Calculated properties

[DFT-r2SCAN] melilite-type Pb2ZnSi2O7: mean Bader basin volume (Pb) = 22.0 Å³, mean Bader basin volume (Zn) = 10.6 Å³, mean Bader basin volume (Si) = 2.8 Å³, mean Bader basin volume (O) = 15.7 Å³
[r²SCAN+U] ZrMoO4 (C2/m): mean Bader basin volume (Zr) = 10.1 Å³, mean Bader basin volume (Mo) = 10.9 Å³, mean Bader basin volume (O) = 13.2 Å³